C on Si's site with added F near the interface of nitrided SiO2 on the polar faces of 4H-SiC, 4H-SiC (0001) Si-face/SiO2 after nitridation, interface 1, 3.2 Å into the 4H-SiC
functional: HSE06
remark: one site in one model; not checked against measurements
passivation energy (negative if exothermic) relative to molecular F2, for EF at the 4H-SiC mid-gap: -0.85 eV
reaction energy for defect + HF → passivated defect + 1/2 H2 (negative if exothermic), Fermi level at midgap of 4H-SiC: 2.06 eV